DFT results

Task: estimate the PBEsol result for ordered W₀.₅Mo₀.₅N (P3m1) (+3.6% uniaxial strain along [11-20]).
Answer: cell length a 2.839 angstrom, lattice parameter c 11.33 angstrom, theoretical density 12.64 g/cm³, mean nearest-neighbour (NN) spacing 2.141 angstrom, shortest center-to-vertex distance in the W coordination polyhedron 2.116 angstrom and first-shell W bond distance (max.) 2.243 angstrom

Q: What does PET-OMat-S (machine-learned potential) give for Ag₃Cu₂In (P-6m2)?
A: The ΔHf is 0.1 eV/atom.

Q: What does PBEsol give for CsVBr3 (P63/mmc) (+3% biaxial strain in the (0001) plane)?
A: The net magnetic moment μ is 0.6 μ_B/atom.

Q: What does EAM (force field) give for TiW (Cmmm) (-2% biaxial strain in the (001) plane)?
A: The strain-induced change in total energy is 16.80 meV/atom and the average in-plane stress (tensile positive) is -8.330 GPa.

Task: estimate the PBE result for ordered Sn₀.₅Si₀.₅O₂ (P2₁).
Answer: CBM effective mass 0.62 m_0

Task: estimate the PBE result for M'-LuTaO₄ (at 5 GPa).
Answer: ΔH relative to P-4m2 -173.9 meV/atom

Task: estimate the PBE result for Ta₂NbPO₁₀ (Amm2).
Answer: theoretical density 4.915 g/cm³, mean nearest-neighbour (NN) spacing 1.764 angstrom, cell length a 6.870 angstrom, b-axis lattice constant 6.979 angstrom, lattice parameter c 9.100 angstrom and average distance from the P site to its 3 nearest neighbors 1.554 angstrom

Task: estimate the PBEsol result for AuIn₂Sn₂ (I4mm).
Answer: electronic density of states near the Fermi level (within about 0.2 eV) 0.453 states/eV per atom, shear modulus (VRH average) 7.71 GPa, VRH Young's modulus 22.14 GPa, Poisson's ratio (Voigt–Reuss–Hill average) 0.435, longitudinal sound velocity vl (polycrystalline) 2.715 km/s and polycrystalline transverse sound velocity 0.919 km/s

Task: estimate the PBE result for CaCd₂ZnO₄ (Pm).
Answer: average distance from the Ca site to its 4 nearest neighbors 2.229 angstrom

Task: estimate the PBE result for GaAl₂P₃ (Imm2) (on the lattice of GaAl2As3).
Answer: lowest q = 0 optical phonon frequency ν_opt (minus sign if imaginary) 118.8 cm^-1

Q: What does PBEsol give for OsSnO (Pmn2₁)?
A: The bulk elastic modulus is 75 GPa.

Task: estimate the r²SCAN+D3(BJ) result for YNbSe₂Te₂ (P-6m2) (at 8 GPa).
Answer: volumetric change -13.24 %